Calculated properties

VNb5N3 (Cm) by hybrid DFT (HSE06) → electronic density of states near the Fermi level (within about 0.2 eV) 0.319 states/eV per atom
B19 PtNb by DFT-PBEsol → electronic density of states near the Fermi level (within about 0.2 eV) 0.838 states/eV per atom, Fermi velocity averaged over the Fermi surface 4.210 10⁵ m/s, polarization-averaged intraband plasma energy 5.753 eV, direction-averaged resistivity scaling figure of merit (ρ0λ) 8.610 10⁻¹⁶ Ω m²
RuMnCo₂Sc₂Ge₄ (C222) by rMS-RPBEl (remark: not the ground state) → electronic density of states near the Fermi level (within about 0.2 eV) 0.511 states/eV per atom, spin polarization P close to the Fermi level -6.01 %, highest spin magnetic moment among all atomic sites 2.957 μ_B
W₂N (P6₃/mmc), +0.8% biaxial strain in the (0001) plane by hybrid DFT (HSE06) → electronic density of states near the Fermi level (within about 0.2 eV) 0.424 states/eV per atom, energy relative to the unstrained structure 4.055 meV/atom, ⟨σ∥⟩ (tension positive) 6.513 GPa